DFT results

InGaZnO4 in a low-density amorphous state at 4.75 g/cm³, O atom (bonded to 2 In, 1 Ga and 1 Zn; 3.00 Å from the defect) at an O vacancy holding two H (charge 0; as two H on metals; the missing O was bonded to 2 In, 1 Ga and 1 Zn; nearest metals Zn at 2.0 Å, Ga at 2.4 Å, In at 2.5 Å, In at 2.5 Å and Ga at 3.3 Å) | r²SCAN (remark: such values missed their lab check; a learned potential made the glass) | oxygen-17 quadrupolar coupling C_Q 3.23 MHz | EFG tensor asymmetry 0.52